| Compound | Symmetry | System | Method | Remark | Result |
|---|---|---|---|---|---|
| amorphous In-Zn oxide (In:Zn = 1:5) | - | O atom (bonded to 4 Zn; 3.17 Å from the defect) at an O vacancy (charge 0; the missing O was bonded to 1 In and 3 Zn; nearest metals Zn at 1.7 Å, Zn at 1.9 Å, Zn at 2.0 Å, In at 2.6 Å and Zn at 3.1 Å) | DFT-r2SCAN | not checked against measurements; a learned potential made the glass; it may ionize in a larger cell; with the core hole its sign may differ | initial-state O 1s binding-energy shift (relative to its element's mean in the defect-free film) 0.00 eV; initial-state O 1s binding-energy shift (relative to the same atom without the defect) -0.26 eV |
| O-site Cl dopant in a-InGaZnO4 (270 K/ps quench) | - | O site with bonds of 1.87 Å to Ga, 2.03 and 2.05 Å to Zn and 2.26 Å to In before substitution | DD-PBE0 | a learned potential made the glass; not checked against measurements; one site in one model; one of its charges may have a lower form; includes a lasting rearrangement of the glass | transition level below conduction band (+1/-1) 0.05 eV |
| aqueous cleavage of the Si-C bond of SiF3-C≡CH (a cluster model of a low-k film, as made or after a plasma) by OH⁻ | - | 3 additional explicit water molecules, 1 M etchant, associative mechanism | r²SCAN-D4/SMD//B3LYP-D4 | this method missed its lab check; no saddle was found, so a constrained structure stands in for it | Gibbs energy of the first transition state relative to the separated reactants (Si-O forms and H transfer, 25 °C) 31.8 kJ/mol |
| reaction Ir(EtCp)(cod)(g) + 30 HCOOH(g) → Ir(s) + 45 CO(g) + 51/2 H2(g) + 15 H2O(g) | - | cod: 1,5-cyclooctadiene | CCSD(T) with measured sublimation enthalpies | - | reaction enthalpy at 298 K 25.76 eV |
| the gas-phase protolysis W(OH)2Cl3 + H2O → W(OH)3Cl2 + HCl | - | - | ωB97M-V//ωB97X-D3(BJ) | - | Eckart tunneling factor at the highest transition state (100 °C) 1.1; Eckart tunneling factor at the highest transition state (200 °C) 1.1; Eckart tunneling factor at the highest transition state (300 °C) 1.1; Eckart tunneling factor at the highest transition state (400 °C) 1 |
| O-vacancy defect in a-In-Ga-Sn-O of metal composition In:Ga:Sn = 4:1:1 (atomic) | - | average over 3 sites with 3 In + 1 Ga around the O site, E_F at the CBM, relative to ½O2 | DFT-HSE06 | a learned potential made the glass; not checked against measurements; some of its traps are shallow in r2SCAN, and may ionise in a larger cell | formation energy (charge 0) 3.84 eV |
| gas-phase formation of Sn(OH)4 and CH4 from Sn(CH3)(OH)3 and H2O by protonolysis | - | - | transition-state theory with Eckart tunneling on PBE0-D3(BJ)//ωB97X-D3(BJ) | the same calculation in ωB97M-V missed its lab check on rates | log10 of the rate constant in cm³ molecule⁻¹ s⁻¹ (100 °C, high-pressure limit) -31.0; log10 of the rate constant in cm³ molecule⁻¹ s⁻¹ (200 °C, high-pressure limit) -27.5; log10 of the rate constant in cm³ molecule⁻¹ s⁻¹ (300 °C, high-pressure limit) -25.2; log10 of the rate constant in cm³ molecule⁻¹ s⁻¹ (400 °C, high-pressure limit) -23.5 |
| amorphous ternary oxide containing indium and gallium in a mole ratio of 1 to 5 | - | O atom (bonded to 3 Ga; 3.12 Å from the defect) at an O vacancy holding one H (charge -1; as H on metal; the missing O was bonded to 1 In and 2 Ga; nearest metals Ga at 1.3 Å, Ga at 2.0 Å, In at 2.2 Å, Ga at 3.5 Å and Ga at 3.6 Å) | LAK on r²SCAN geometries | such values missed their lab check; a learned potential made the glass; metals trap two of the electrons, and in HSE06 such forms are almost never as stable as charge +1 | quadrupole coupling C_Q of ¹⁷O 4.36 MHz |
| polar Pca2₁ Hf0.5Zr0.5O2 containing Ga on 12.5% of cation sites together with compensating O-site vacancies on 3.12% of O sites | - | (001)-oriented film at +2% epitaxial strain, biaxial, one Hf14Zr14Ga4O62 special quasirandom structure, uniform switching through the t-phase | r²SCAN+rVV10 | not checked against measurements; the polar phase is strongly distorted; the band's highest image may be no saddle; the tetragonal structure is distorted; the reversed state isn't stable | barrier to reach the tetragonal phase 7.3 meV per formula unit |
| amorphous ternary oxide containing indium and gallium in a mole ratio of 2 to 1 | - | Ga atom (bonded to 5 O at 1.89 to 2.00 Å), quenched sample no. 3, free of defects | DFT-r2SCAN | such values missed their lab check; a learned potential made the glass | quadrupole coupling C_Q of ⁷¹Ga 15.1 MHz; field-gradient asymmetry η 0.70 |
| V_Ge near the HfO2/Ge(001) interface | - | 4.7 Å inside the Ge from Ge/HfO2 interface 1 (top (001) face of Ge), site with 4 bonds to Ge | DFT-HSE06 | one site in one model | net spin moment (charge state 0) 0.00 μB; shortest distance across the vacancy, Ge-Ge (charge state 0) 3.19 Å |
| Si3N4 layer on the (001) surface of silicon | - | Si atom (bonded to 1 N at 1.82 Å and 2 Si at 2.36 to 2.45 Å; 3.2 Å from the defect's centre; 1.0 Å into the Si from the interface) at an N vacancy with added H (charge 0; 0.3 Å into the amorphous Si3N4 from the interface) in a stack | PBEsol ΔSCF on HSE06 geometries | atoms' shifts narrowly missed their lab check; one small model of the interface; atoms move off their sites; the frozen core made Si's shifts 12% too large in test molecules | core-level Si 2p binding-energy shift (relative to the same atom without the defect) -0.72 eV; initial-state part of the Si 2p shift (relative to the same atom without the defect) -0.28 eV; final-state (screening) part of the Si 2p shift (relative to the same atom without the defect) -0.44 eV |
| P4mm PbTiO3(001) ferroelectric capacitor with RuO2-terminated SrRuO3(001) top and bottom electrodes in short circuit | - | 17 cation planes, PbO termination, cubic perovskite SrRuO3 electrodes adopting the film's in-plane lattice, abrupt single-domain model, Ca occupying all terminal cation sites at the top interface, polarization vector pointing away from the top interface, cation planes counted from it | r²SCAN+rVV10 | not checked against measurements | out-of-plane polar cation-anion offset in cation plane 7 0.28 Å; out-of-plane polar cation-anion offset in cation plane 8 0.23 Å; out-of-plane polar cation-anion offset in cation plane 9 0.28 Å; out-of-plane polar cation-anion offset in cation plane 10 0.23 Å; out-of-plane polar cation-anion offset in cation plane 11 0.28 Å; out-of-plane polar cation-anion offset in cation plane 12 0.23 Å |
| gaseous Nb(iPr)F4 | - | name: tetrafluoro(isopropyl)niobium | binary-encounter-Bethe (BEB) theory on Hartree-Fock orbitals with an ωB97M-V threshold | not checked against measurements | peak total electron-impact ionization cross section 14.2 Å²; electron energy at the peak of the ionization cross section 99 eV |
| hydroxylated α-Al2O3(0001) termination with 15.3 μ-OH/nm² | - | O atom (in C5CrO5; bonded to C; 5.4 Å above the adsorbate-free surface's top heavy atom) of the adsorbed product of the step Cr(CO)6 → Cr(CO)5* + CO, adsorption density 0.73 nm⁻² | HSE06 ΔSCF on r²SCAN+rVV10 geometries | its lab check passed, but had no case like this; the product may have lower forms | core-level O 1s binding energy (from the vacuum level of the adsorbate-free surface, calibrated to one measured line) 537.37 eV; core-level O 1s binding-energy shift (relative to the substrate's own line) 3.21 eV |
| wurtzite-phase Al0.67Sc0.33N(0001) layer between two molybdenum (110) contacts held at the same potential | - | 8 cation planes thick, ordered alloy with zigzag chains of the rarer cation, bcc Mo strained to fit the film, abrupt single-domain model, with Ta in place of the metal of the electrode's first plane at its top interface, polarized away from the top interface | RPBE on r²SCAN+rVV10 geometries | not checked against measurements | out-of-plane electric field in the film (negative if it opposes the polarization) 3.8 MV/cm |
| ferroelectric Pca2_1 Hf0.5Zr0.5O2(001) film sandwiched between Ti-terminated TiN(111) electrodes under short-circuit conditions | - | 8 cation planes thick, ordered alloy, rock-salt TiN strained to fit the film, abrupt single-domain model, polarization counted from cubic fluorite, with Al in place of the metal of the electrode's first plane at its top interface | LDA on r²SCAN+rVV10 geometries | not checked against measurements; electrons in the film probably pin an interface's barrier; such voltages were far off in lab checks, mostly with the wrong sign | built-in voltage (top electron barrier minus bottom, at zero displacement field) -0.15 V |
| elementary step AlCl3* + * → AlCl2* + Cl* on Ni(111) | - | - | r²SCAN+rVV10//rev-vdW-DF2 | this method puts whole depositions too far uphill | reaction energy (each species adsorbed separately) -0.22 eV |
| HI_ad on the ruthenium (0001) facet already bearing Cp ligands at a surface density of 1.9 nm⁻² | - | cell cross-section 1.59 nm^2 | rev-vdW-DF2 | this method missed its lab check on clean surfaces | adsorption energy (negative if bound) -0.72 eV |
| orthorhombic Hf0.5Zr0.5O2 between W(001) electrodes with 6.0 more O per nm² | - | added Al atom (bonded to 3 O at 1.82 to 1.88 Å and 2 W at 2.69 to 2.92 Å; 0.6 Å outside the electrode's outer plane that the polarization points towards) at Al on W's site (0.6 Å outside the electrode's outer plane that the polarization points towards) in a stack | DFT-r2SCAN | one small model of the interface; the stack has a lower, rebuilt form | Bader charge of Al (ground state) 2.19 e |
| CH2NH2 adsorbed on Al-terminated D023-ZrAl3(110) | - | - | rev-vdW-DF2 | - | net Bader charge on the adsorbate -0.80 e; work function change on adsorption (one adsorbate per 1.47 nm²) -0.51 eV; highest harmonic wavenumber of the adsorbate 3369 cm-1 |
| rock-salt magnesium oxide | - | Ga substituting for Mg paired with H at an interstitial site, charge 0, atom: O with 1 Ga at 1.93 Å and 5 Mg at 2.14 to 2.20 Å, 1.9 Å from the defect | DFT-r2SCAN | - | Bader charge of O (ground state) -1.57 e; change in the Bader charge of O (from the perfect crystal) 0.10 e |
| a-InGaZnO (In:Ga:Zn = 1:1:4) | - | Zn atom (bonded to 4 O; 3.07 Å from the defect) at interstitial H (charge -1; as H on metal; nearest metals Zn at 1.6 Å, Ga at 2.2 Å, Ga at 2.6 Å, Ga at 3.0 Å and Zn at 3.1 Å) | LAK on r²SCAN geometries | such values missed their lab check; a learned potential made the glass; usually not the lowest form at this charge; includes a lasting rearrangement of the glass | quadrupole coupling C_Q of ⁶⁷Zn 19.8 MHz |
| silanol-terminated SiO2 (α-cristobalite, (101) face) with 4.9 single ≡Si–OH sites per nm² | - | C atom (bonded to 3 H and In; one of 2 alike) of intact adsorbed InMe2(OiPr), adsorption density 0.61 nm⁻² | r²SCAN ΔSCF on r²SCAN+rVV10 geometries | not checked against measurements; at best metastable, as a reacted form is lower | core-level C 1s binding-energy shift (relative to C bonded to 3 H and In in gaseous InMe2(OiPr)) -0.47 eV; initial-state part of the C 1s shift (relative to C bonded to 3 H and In in gaseous InMe2(OiPr)) 0.25 eV; final-state (screening) part of the C 1s shift (relative to C bonded to 3 H and In in gaseous InMe2(OiPr)) -0.72 eV |
| C interstitial near the SiO2/4H-SiC(1-100) interface | - | located 0.6 Å inside the amorphous SiO2 layer from interface 2, coordinated by 1 O + 1 Si at charge +2 and by 3 Si at charge -2 | DFT-HSE06 | one site in one model; its rebonding leaves an atom further out short of a bond; the defect moves or rebonds away from this site | net spin moment (charge state -2) 0.00 μB; length of the C atom's shortest bond, to Si (charge state -2) 1.754 Å; intrinsic atomic orbital (IAO) charge of the C atom (charge state -2) -1.26 e |
| gas-phase insertion reaction of SiCl2 with Pt(CH3)2(CO)2 giving Pt(SiCl2CH3)(CH3)(CO)2 | - | - | ωB97X-D3(BJ) | - | Pt-C distance (reacting bond in the first reactant) 2.09 Å; Pt-C Mayer bond order (reacting bond in the first reactant) 0.88; Hirshfeld charge on the Pt in the first reactant 0.27 e |
| polar orthorhombic (Pca21) HfO2 with Sc on 6.25% of the cation sites and compensating vacancies on 1.56% of the O sites | - | (001) film at -1% biaxial strain, one quasi-random Hf30Sc2O63 cell, lowest unconstrained path found for polarization reversal in 32 formula units | HSE06 on r²SCAN+rVV10 geometries | not checked against measurements; the path passes a structure below both polar states | switching barrier 33.0 meV per formula unit |
| ScAl | Pm-3m | vacancy-mediated migration of Ni, on the Al sublattice, in a pair with one Al vacancy | RPBE on r²SCAN geometries | the same calculation in r2SCAN missed its lab check; the whole cell distorts, so it may depend on the cell's size | activation energy of diffusion at a fixed vacancy concentration 1.96 eV |
| Cu2Al3 | P-3m1 | free-standing [2-1-10] nanowire (d = 0.56 nm), 7 atoms per unit cell, composition Al4Cu3 | DFT-r2SCAN | this method missed its lab check on elements' work functions | work function 4.28 eV |
| amorphous ternary oxide containing gallium and zinc in a mole ratio of 1 to 1 | - | Zn atom (bonded to 3 O at 1.86 to 1.93 Å), quenched sample no. 5, free of defects | DFT-r2SCAN | such values missed their lab check; a learned potential made the glass | quadrupole coupling C_Q of ⁶⁷Zn 52.4 MHz; field-gradient asymmetry η 0.41 |
| bare Cu(111) | - | surface Cu atom (bonded to 9 Cu, and to N of the adsorbate; 0.2 Å above the adsorbate-free surface's top heavy atom) beside intact adsorbed tBuNH2, coverage 1.14 per nm² | r²SCAN+rVV10 | - | shortest bond length Cu-Cu 2.54 Å; longest bond length Cu-Cu 2.62 Å; bond length Cu-N (to the adsorbate) 2.10 Å |
| (0001)-oriented 4H-SiC in which every outermost silicon atom carries one hydrogen atom | - | etch step (*C)3Si• + CF3I(g) → (*C)3SiI + CF3(g) (the dangling bond taking I from CF3I), supercell cross-section 0.98 nm² | r²SCAN+rVV10 | on the hexagonally stacked one of this polytype's two terraces | change in the cell's outward dipole (after the step, with any gaseous product gone, from the surface before the step) -0.06 e Å |